First-principles data

* thermal ALD of Rh on Rh(111) from Rh(CH2CHCH2)(CO)2, then H2O2, doses: 10 Pa for 2 s then 100 Pa for 10 s, with 5 s purges: a mean-field microkinetic model on RPBE//rev-vdW-DF2 (worse than guessing on published processes) (remark: this model missed its lab check; depends on steps whose barriers are unknown; the model has no sink for the precursor's carbon, so any that stays limits growth; no growth of Rh, with solid C favoured; that may be false, as this functional puts deposition too far uphill) net Rh GPC at 100 °C 0.00 atoms/nm²
* dissociative electron ionisation of an isolated GeH₂(CF₃) molecule giving neutral GeH(CF₃), H⁺ and 2 outgoing electrons: ωB97M-V//ωB97X-D3(BJ) (remark: not checked against measurements) minimum energy thermochemically required for the reaction at 0 K 15.69 eV
* cubic BN, antimony-on-boron substitution, defect charge +2, carrier-phonon scattering not included: r2SCAN + T-matrix and Boltzmann transport (remark: this method missed its lab check on dopants that give free carriers; the defect's scattering is probably a little low) defect density required to reduce the lattice thermal conductivity by 10% at room temperature 2.6e+18 cm⁻³, defect density required to reduce the lattice thermal conductivity by 50% at room temperature 4.9e+19 cm⁻³
* cubic InP (F4̄3m, cubic), relaxed [100] tensile loading at a fixed hydrostatic pressure of 8 GPa, with the pressurized crystal as the stress and strain reference: DFT (r2SCAN) (remark: past the first instability in r2SCAN) strain enthalpy at 33.8% tensile strain 580.1 meV atom⁻¹, strain enthalpy at 35% tensile strain 613.8 meV atom⁻¹
* a-In–Ga–Zn–O with cation ratio In:Ga:Zn = 3:2:1, H atom (neighbours In at 2.02 Å (which has 5 O), In at 2.16 Å (5 O), In at 2.32 Å (4 O); nearest O at 2.53 and 2.81 Å) at an O vacancy holding one H (charge 0; as H on metal; the missing O was bonded to 3 In; nearest metals In at 2.0 Å, In at 2.3 Å, In at 2.5 Å, In at 3.0 Å and In at 3.5 Å): DFT (r2SCAN) (remark: a learned potential made the glass; it may ionize in a larger cell; this form is never the stable one in HSE06) local s spin magnetization inside the PAW sphere 0.026 electrons
* [Sr(H₂O)₉]²⁺ + C₂O₄²⁻ = [Sr(C₂O₄)(H₂O)₆] + 3 H₂O (aqueous), ligand, in any protonation state: oxalate: PBE0-D3(BJ)/SMD//B3LYP-D4 with 12 explicit outer waters (remark: the same calculation in ωB97M-V/SMD missed its lab check; the method's mean absolute error on like measurements is 2.2 log units) lg K for complex formation at 25 °C 5.2
* the aqueous cleavage of the Si-N bond of Si(NH2)3-NH2 (a cluster model of silicon nitride) by HF with H3PO4, 3 further explicit waters, etchant at 1 mol/L, its parts already together, an alternative to the lowest path found, associative path: LC-ωPBE-D3(BJ)/SMD//B3LYP-D4 (remark: this method missed its lab check; ωB97M-V's Si-N barriers are far below those from measured etch rates) Gibbs free energy barrier at 25 °C (largest rise from the reactants or any preceding minimum) 115.2 kJ/mol
* Si(CH₃)(OC(CH₃)(CHC(CH₃)(O)))(ads) on Co(0001): r2SCAN+rVV10//rev-vdW-DF2 (remark: the same calculation in rev-vdW-DF2 missed its lab check) formation energy (gas-phase reference states: CH₄, SiH₄, H₂O, H₂) 3.46 eV
* indium gallium oxide (amorphous, 3 In per 1 Ga), In atom (bonded to 5 O; 3.79 Å from the defect) at interstitial H (charge +1; as a hydroxyl; nearest metals Ga at 2.4 Å, In at 2.5 Å, Ga at 2.5 Å, In at 2.6 Å and In at 3.3 Å): LAK on r2SCAN geometries (remark: such values missed their lab check, which had only other elements; a learned potential made the glass) ¹¹⁵In C_Q -148 MHz
* pristine W(110), O atom (in C5O5W; bonded to C; one of 3 alike) of the adsorbed product of the step W(CO)6 → W(CO)5* + CO*, at a coverage of 0.88/nm²: r2SCAN ΔSCF on r2SCAN+rVV10 geometries (remark: its lab check passed, but had no case like this; the product may have lower forms) O 1s core-level binding energy (CLBE, Fermi-level reference, aligned to one measured peak) 532.37 eV
* low-density a-InGaZnO₄ model with ρ = 5.24 g·cm⁻³, Ga atom (bonded to 4 O at 1.82 to 1.85 Å), undefected host, quenched structure no. 2: r2SCAN with semicore states (remark: such values missed their lab check; a learned potential made the glass) ⁷¹Ga C_Q -6.4 MHz
* diamond cubic Si, magnesium at a substitutional site, charge -1, spin 1/2, about C3v symmetry, nucleus: Si with 4 Si at 2.35 to 2.36 Å, 3.65 Å from the atom with the most spin, mean of 3 alike: DD-PBE0 on HSE06 geometries (remark: the isotropic part lacks core polarization) isotropic hyperfine interaction with the ²⁹Si nucleus -18.6 MHz, ²⁹Si anisotropic HFCC A_aniso (A∥ = A_iso + 2A_aniso) -4.74 MHz
* bare Mo(110), C atom (in C12H11Mo; bonded to 2 C, and to 3 Mo of the surface) of reacted Mo(C6H6)2 (split into C12H11Mo (on Mo) and H (on Mo)), coverage 0.89 per nm²: PBEsol ΔSCF on r2SCAN+rVV10 geometries (remark: not checked against measurements; other products may be lower) core-level C 1s binding-energy shift (relative to C bonded to H, 2 C and Mo in gaseous Mo(C6H6)2, after adding the adsorbate-free surface's work function) -1.55 eV
* wurtzite InN (P63mc), As on In's site, charge +2, no free-carrier scattering, 1e20 defects/cm³, averaged over directions: r2SCAN + T-matrix and Boltzmann transport (remark: this method missed its lab check on dopants that give free carriers) κ_L (300 K, defect mass perturbation only) 91.3 W/mK
* tellurium-doped InAs (F-43m) with a dopant concentration of 5.6×10²⁰ atoms/cm³ (3.12% of the arsenic replaced), neutral dopants in a periodic supercell, lattice constants fixed at the undoped r2SCAN+rVV10 values, without SOC: TASK on r2SCAN geometries (remark: not checked against measurements; the sampled k-points may miss some valleys) E_F − E_C (undoped host with the same number of electrons in jellium) 1.258 eV
* Rh_Zr in a-Zr₄₁Si₁₁N₄₈, averaged over sites: PBEsol on r2SCAN geometries (remark: not checked against measurements; a learned potential made the glass) substitution energy relative to bulk Rh and bulk Zr 3.06 eV
* unsupported (101) nanosheet comprising 4 cationic layers of orthorhombic Pca21-HfO₂, uncapped clean surfaces, c-axis polar: HSE06 on r2SCAN+rVV10 geometries (remark: not checked against measurements; the k-mesh can miss a band edge) depth of the bulk conduction band minimum below the vacuum level of the positive polar face 0.54 eV, electron affinity of the P− face measured from the bulk E_C 1.74 eV
* Ta_6/hydroxylated α-Al₂O₃(0001) with 15.3 μ-OH per nm², no chemical reaction with the support: DFT-PBEsol (remark: the same calculation in r2SCAN+rVV10 missed its lab check; may include a change of the surface itself; rests on an intact structure that is metastable against reacting with the surface; the flat form isn't level) energy of the heaped or upright form less the flat-lying form -3.73 eV
* B-Ta₂O₅, phosphorus-on-oxygen substitution, 8f site, 2-fold Ta coordination, ⟨d⟩ = 1.92 Å: hybrid DFT (HSE06) distance between P and its nearest neighbor O in the +7 charge state 1.54 angstrom, displacement of P from the lattice site in charge state +7 1.88 angstrom, distance between P and its nearest neighbor O in the +5 charge state 1.55 angstrom, displacement of P from the lattice site in charge state +5 1.52 angstrom, distance between P and its nearest neighbor O in the +3 charge state 1.60 angstrom, displacement of P from the lattice site in charge state +3 1.40 angstrom
* bare Ir(111), C atom (bonded to 3 H and Si; one of 3 alike) of intact adsorbed SiMe3(NMe2), coverage 0.98 per nm²: r2SCAN ΔSCF on r2SCAN+rVV10 geometries (remark: not checked against measurements) C 1s BE shift from C attached to 3 H and one Si in TMSDMA vapor, after addition of the adsorbate-free substrate's work function -0.39 eV, initial-state C 1s binding-energy shift vs. C bound to 3 H and Si in gas-phase (dimethylamino)trimethylsilane, after adding the adsorbate-free substrate's work function 1.67 eV, final-state component of the C 1s CLS vs C bonded to 3 H and Si in Me3SiNMe2(g), with the adsorbate-free surface work function Φ added -2.06 eV
* a-In–Ga–Zn–O with cation ratio In:Ga:Zn = 1:3:2, O atom (bonded to 2 In and 1 Ga; 2.66 Å from the defect) at an O vacancy holding two H (charge +2; as one H on metal and a hydroxyl; the missing O was bonded to 2 Ga and 1 Zn; nearest metals Ga at 1.7 Å, Zn at 1.9 Å, Ga at 2.5 Å, Ga at 3.1 Å and In at 3.5 Å): DFT (r2SCAN) (remark: not checked against measurements; a learned potential made the glass; without the cell's charged background, about 0.2 eV higher per unit of positive charge; with the core hole its sign may differ) O 1s XPS binding energy shift (initial-state approximation) referenced to the mean of all O sites in the defect-free film 0.13 eV, defect-induced initial-state shift in the O 1s binding energy of the same atom -0.07 eV
* OSG network (SiCOH) of composition Si₃₀C₁₀O₅₅H₃₀ with a third as many CH3 groups as silicon atoms, one Kr atom, lowest-energy interstitial site of one cell, centre 2.65 Å from the nearest pristine host atom, shortest contact with the host Kr···H 2.87 Å: r2SCAN+rVV10 (remark: not checked against measurements; the glass is a bond-switching model) solution energy E_sol (gas-phase reference, negative = bound) -0.26 eV, ΔZPE of dissolution 0.01 eV
* cubic Y2O3 (Ia-3), Cl on O's site: DD-RSH-CAM (remark: a lower state may be missing; this method missed its lab check on levels) PL FWHM (300 K, hole capture, initial charge 0) 0.67 eV
* rhombohedral Bi₃Se₄ (R3̄m, rhombohedral), r2SCAN-optimized geometry: hybrid DFT (HSE06) (remark: without dispersion, so weakly bound layers or chains may lie too far apart) ρ₀λ product along a (constant mean free path approximation) 25.1 ×10⁻¹⁶ Ω m², ρ₀λ product along c (constant mean free path approximation) 130 ×10⁻¹⁶ Ω m², resistivity times electron mean free path (same λ for all states, from the directional mean of the conductivity) 34.4 ×10⁻¹⁶ Ω m²